Calculated properties

Calculations on NiO2 (Pnnm) with r²SCAN+U yield a B_0 of 181 GPa.

Calculations on C3Cl2Nb4 (#164) with vdW-DF3-opt2 yield an average volume per atom of 14 Å³ per atom.

With r²SCAN+rVV10, we obtain for GaRbTe2 (#12) a formation enthalpy of -0.8 eV atom⁻¹.

With Ziman's formula (on r²SCAN's electron-phonon coupling, with PBEsol's spin-orbit correction), we obtain for Au4Mg3Ta3 (#123) (spin-orbit: if heavy) a r2SCAN phonon-limited temperature coefficient of resistivity α at room temperature with any correction for spin-orbit coupling of 0.346 % per K.

Calculations on CuGe2Ni3 (#191) with PBEsol yield a mass density of 7.92 g/cc, an E_compound − E_competing phases of 169 meV atom⁻¹ and an electronic density of states at the Fermi level N(E_F) of 0.51 per eV per atom.

With r²SCAN+U, we obtain for O3TiY (#1) a largest site-resolved magnetic moment of 0.37 μB, a J_s of 0.00 T and an energetic preference for ferromagnetism over the lowest-lying alternative ordering of -8 meV per magnetic atom. As measured, O3TiY (Pnma) has an ordered moment of 0.77 μB (powder, for Ti, low temperature, neutron diffraction). As measured, O3TiY (phase not stated) has a saturation moment per atom of 0.168 μB (4.2 K, b and c are easy axes, magnetization).

Calculations on BCLi2 (#187) with r2SCAN yield a formation enthalpy of -0.3 eV atom⁻¹.

With r²SCAN+rVV10, we obtain for BiLiSe2 (#164) a shear modulus of 23 GPa and a modulus of elasticity of 58 GPa.

With r²SCAN+U, we obtain for FeNbO4 (P21212) a computed band gap of 2.6 eV. Measurements on FeNbO4 (phase not stated) find a band gap of 2.05 eV (indirect, photoelectrolysis quantum efficiency).

With r2SCAN, we obtain for InAl3O6 (R3) a magnetic moment of 0.0 μB per atom.

With phonons at Γ and the response to a field (r²SCAN), we obtain for CuScTe2 (#156) (temperature: 900, bands: hse06, carriers: electrons, doping: 19) an ε_s (AMSET input) of 22.8 and an effective POP energy of 25 meV.

Calculations on the B2C2Pr (001) surface (#127) with r2SCAN yield an E_surf of 1.6 J/m².

With r2SCAN, we obtain for K4Pr2S4Se2Te (#3) a shear modulus of 18 GPa and a modulus of elasticity of 46 GPa.

With r2SCAN, we obtain for AsCdSbZn (#19) a mass density of 5.92 g/cc and a cohesive energy per atom of 2.08 eV atom⁻¹.

With r2SCAN, we obtain for DyO6PbSrTa (#14) (temperature: 300) a lattice thermal conductivity along [001] at room temperature obtained by solving the BTE with r2SCAN force constants of 1.43 W/m-K.

With r²SCAN with the gap of G₀W₀@r²SCAN, with independent particles, we obtain for Bi3CoHf3Rh2 (#44) (gap: G0W0, wavelength: 365, period: 100, width: 30, height: 150) an index of refraction of the film at 365 nm of 3.97 and a k_film(365 nm) of 2.81.